crystal & symmetry & system & method & result \\
\hline
BeZn$_2$Se$_2$Te & P3m1, trigonal & - & HSE06 & calculated band-gap energy 2.37 eV \\
BaCe$_2$Se$_3$ & P$\bar{3}$m1, trigonal & - & HSE06 & DOS within ~0.2 eV of E$_F$ 0.907 states/eV per atom; near-E$_F$ spin polarization 69.91 %; maximum local spin moment 1.254 Bohr magnetons \\
AlTe & R3m, rhombohedral & at 8 GPa & PET-MAD-S 1.6+D3(BJ) (machine-learned potential) & κ$_l$,avg (300 K) 10.61 W/(m K); lattice thermal conductivity perpendicular to the c axis at room temperature 11.40 W/(m K); lattice contribution to the c-axis thermal conductivity at room temperature 9.038 W/(m K); average lattice thermal conductivity of the isotopically pure crystal at room temperature 11.15 W/(m K) \\
NaNCO & Cmcm, orthorhombic & - & r²SCAN+D3(BJ) & calculated band-gap energy 5.10 eV \\
TiVP & P$\bar{6}$2m, hexagonal & - & vdW-DF & DOS within ~0.2 eV of E$_F$ 1.261 states/eV per atom \\
Ga$_5$N$_2$As$_2$Sb & R3m, rhombohedral & - & r2SCAN & enthalpy of formation -0.06 eV/atom \\
HfRhP & P-62m & on the lattice of TaRhP & HSE06 & calculated band-gap energy 0.00 eV \\
Ti$_4$InN$_2$S & P$\bar{6}$m2, hexagonal & - & r²SCAN+rVV10 & average volume per atom 13.1 A^3/atom \\
Zr4Sc2C3 & C2/m & - & PBEsol & enthalpy of formation -0.63 eV/atom \\
Sc$_4$HfTiIn$_6$ & I4/mmm, tetragonal & - & MACE-MPA-0 (machine-learned potential) & speed of sound (shear waves, polycrystal) 2.483 km s⁻¹; Debye temperature from elastic wave velocities 294.3 K \\
ScPt$_2$Pb & Fm$\bar{3}$m, cubic & - & HSE06 & DOS within ~0.2 eV of E$_F$ 0.400 states/eV per atom; Fermi velocity averaged over the Fermi surface 8.448 10⁵ m/s; arithmetic mean of the Voigt and Reuss shear moduli 14.33 GPa; Young's modulus E in the Hill approximation 41.51 GPa; C$_{11}$ 134.4 GPa; C$_{12}$ 132.8 GPa \\
MgThI$_6$ & P$\bar{3}$1m, trigonal & - & rVV10 & average volume per atom 42.2 A^3/atom \\
Ca$_3$Pt$_4$Zn & I4/mmm, tetragonal & - & PBEsol & DOS within ~0.2 eV of E$_F$ 0.302 states/eV per atom; arithmetic mean of the Voigt and Reuss shear moduli 28.57 GPa; Young's modulus E in the Hill approximation 78.37 GPa; C$_{11}$ 134.5 GPa; C$_{12}$ 64.47 GPa; C$_{13}$ 97.73 GPa \\
Ta$_2$ZnC & R$\bar{3}$m, rhombohedral & - & HSE06 & DOS within ~0.2 eV of E$_F$ 0.188 states/eV per atom; Fermi velocity averaged over the Fermi surface 4.787 10⁵ m/s \\
WRh$_2$ & Cmcm, orthorhombic & - & r2SCAN & softest optical mode frequency at q = 0 (negative if unstable) 91.50 1/cm \\
V$_2$MoCr & F$\bar{4}$3m, cubic & +3% biaxial strain in the (001) plane & HSE06 & DOS within ~0.2 eV of E$_F$ 0.730 states/eV per atom; Fermi velocity averaged over the Fermi surface 5.698 10⁵ m/s; elastic strain energy 26.48 meV atom⁻¹; average of the two in-plane principal stresses (tension taken as positive) 11.17 GPa \\